DFT results

PBE gives a neutral Ge vacancy in W3Ge2Si4 (Fmm2) (27-atom cell, from the pure elements) a defect formation energy of 1.76 eV.

PBE+D3(BJ) gives a neutral oxygen vacancy defect (next to 6 Mg) in Mg2O3Zn (C2/m, #12) (-1% equibiaxial strain in (11-20) ∥ cubic {110}, supercell size: 24 atoms, pure elemental reservoirs) (remark: doubtful: it includes the strain energy of another functional's geometry) a defect formation energy of 6.90 eV.

r2SCAN gives a neutral Mo vacancy (site 2 of 2) in MoAs (P63/mmc) (32-atom cell, Mo-rich) a defect formation energy of 0.12 eV.

PET-OMat-S (machine-learned potential) gives a neutral germanium vacancy defect in GePt4Si (Cmmm, #65) (supercell size: 24 atoms, reference: pure elements) a defect formation energy of 1.83 eV.

PBEsol gives a neutral cobalt vacancy defect (next to 2 Fe, 5 Sb and 4 W) in Co2FeSb2W (Pmma, #51) (supercell size: 24 atoms, reference: pure elements) a defect formation energy of -0.12 eV.

PBEsol gives a neutral silicon vacancy defect (next to 2 Si, 4 Ti and 2 Zr) in Si8Ti3Zr (Amm2, #38) (supercell size: 36 atoms, reference: pure elements) a defect formation energy of 1.30 eV.

MACE-MPA-0+D3(BJ) (machine-learned potential) gives a neutral Sc vacancy (site 2 of 2) in LaSc3N4 (Cmmm) (32-atom cell, from the pure elements) a defect formation energy of 9.30 eV.

rev-vdW-DF2 gives a neutral oxygen interstitial in tungstenite (tungsten disulfide) (P63/mmc, #194) (24-atom supercell, S-rich conditions) a defect formation energy of -0.06 eV.

PBEsol predicts that neutral antisite palladium on the silicon sublattice (next to 8 Pd and 1 Pt) in Pd5PtSi3 (Amm2, #38) (supercell size: 36 atoms, reference: pure elements) has a defect formation energy of 2.92 eV.

PBE gives a neutral lithium interstitial in Ge5Si (Cm, #8) (biaxial ε_∥ = +1.5% in (11-20) ({110} in cubic indices), 24 atoms/cell, Ge-rich chemical potentials) (remark: doubtful) a defect formation energy of -0.03 eV.

PBEsol gives neutral antisite tantalum on the titanium sublattice (next to 12 Al) in Al5TaTi2 (P4/mmm, #123) (supercell size: 32 atoms, reference: pure elements) a defect formation energy of 0.62 eV.

PBE gives a neutral cadmium vacancy defect in cadmium sulfide (CdS) (I-4m2, #119) ((001) biaxial strain ε = +2%, 32-atom cell, Cd-rich limit) a defect formation energy of 4.10 eV.

PET-OMat-S (machine-learned potential) gives a neutral lithium interstitial in zinc blende gallium antimonide (32-atom supercell, Sb-rich conditions) a defect formation energy of -0.45 eV.

PBEsol gives a neutral niobium vacancy defect (site 1 of 2) in N4Nb3Ta (Imm2, #44) (supercell size: 32 atoms, reference: pure elements) a defect formation energy of 2.38 eV.

LDA gives a neutral platinum vacancy defect in fluorite-type platinum dialuminide (Fm-3m, #225) (48-atom supercell, Pt-rich conditions) (remark: doubtful: it includes the strain energy of another functional's geometry) a defect formation energy of 3.86 eV.

PBE+D3(BJ) gives a neutral S interstitial in CuBiSCl2 (Cmcm) (30-atom cell, from the pure elements) a defect formation energy of 1.04 eV.